formula  system  theory  remark  isotropic ¹⁷O hyperfine constant a_iso [MHz]  principal ¹⁷O hyperfine coupling constant of smallest magnitude [MHz]  intermediate-magnitude principal value of the ¹⁷O hyperfine tensor [MHz]  ¹⁷O hyperfine principal value (largest in magnitude) [MHz]
non-crystalline Ga-Zn oxide of metal composition Ga:Zn = 1:2  O atom (neighbours Ga at 1.85 Å (which has 4 O), Zn at 1.98 Å (4 O), Zn at 2.05 Å (3 O), Zn at 2.13 Å (3 O); 3.21 Å from the defect) at an O vacancy (charge +1; the missing O was bonded to 1 Ga and 3 Zn; nearest metals Zn at 2.0 Å, Zn at 2.1 Å, Zn at 2.3 Å, Zn at 3.0 Å and Ga at 3.0 Å)  DFT-r2SCAN  not checked against measurements; a learned potential made the glass; this form is never the stable one in HSE06  -44.1  -32.3  -32.4  -67.6
non-crystalline Ga-Zn oxide of metal composition Ga:Zn = 5:1  O atom (neighbours Ga at 1.84 Å (which has 4 O), Ga at 1.85 Å (3 O), Zn at 2.08 Å (4 O); 2.9 Å from the defect) at an O vacancy (charge +1; the missing O was bonded to 2 Ga and 1 Zn; nearest metals Ga at 1.9 Å, Ga at 2.0 Å, Zn at 2.5 Å, Ga at 3.0 Å and Ga at 3.2 Å)  HSE06 on r2SCAN geometries  not checked against measurements; a learned potential made the glass; this form is never the stable one in HSE06  -81.0  -61.0  -62.0  -120
non-crystalline In-Zn oxide of metal composition In:Zn = 1:2  O atom (neighbours Zn at 2.03 Å (which has 5 O), In at 2.15 Å (6 O), Zn at 2.17 Å (5 O), In at 2.20 Å (5 O); 2.46 Å from the defect) at interstitial H (charge 0; as H on metal; nearest metals Zn at 2.2 Å, In at 2.5 Å, In at 2.6 Å, In at 2.9 Å and Zn at 3.0 Å)  DFT-r2SCAN  a learned potential made the glass; the structure isn't a minimum in HSE06; this form is never the stable one in HSE06  -14.3  -0.3  -0.5  -42.1
non-crystalline InGaZnO4  O atom (neighbours Ga at 1.85 Å (which has 3 O), Zn at 2.02 Å (4 O), In at 2.20 Å (5 O), Zn at 2.29 Å (4 O); 2.61 Å from the defect) at an O vacancy (charge +1; the missing O was bonded to 1 In, 1 Ga and 1 Zn; nearest metals Ga at 1.9 Å, Zn at 2.3 Å, In at 2.5 Å, Zn at 3.2 Å and In at 3.4 Å)  HSE06 on r2SCAN geometries  not checked against measurements; a learned potential made the glass; it may ionize in a larger cell; this form is never the stable one in HSE06  -81.0  -71.0  -71.0  -101